Within r²SCAN, Al2GaAgLi4 in P-4m2, No. 115 is found to have a ⟨V_Bader⟩(Li) of 3.6 Å3, a ⟨V_Bader⟩(Ag) of 33.6 Å3, a ⟨V_Bader⟩(Ga) of 33.3 Å3 and a ⟨V_Bader⟩(Al) of 20.1 Å3.